DFT results

Q: What does r2SCAN give for a Ga atom (neighbours O at 1.82, 1.85 and 1.88 Å; H at 1.57 Å; nearest metal Ga at 2.98 Å; 1.57 Å from the defect) at interstitial H (charge -1; as H on metal; nearest metals Ga at 1.6 Å, Ga at 2.3 Å, In at 2.5 Å, Ga at 3.0 Å and Ga at 3.2 Å) in amorphous InGaZnO$_4$ quenched at 270 K/ps (remark: not checked against measurements; a learned potential made the glass; usually not the lowest form at this charge; without the cell's charged background, about 0.2 eV higher per unit of positive charge; with the core hole its sign may differ)?
A: The initial-state Ga 1s core-level binding energy shift relative to the Ga average in the defect-free film is 0.06 eV and the initial-state chemical shift of the Ga 1s XPS binding energy from the same atom's defect-free value is -0.37 eV.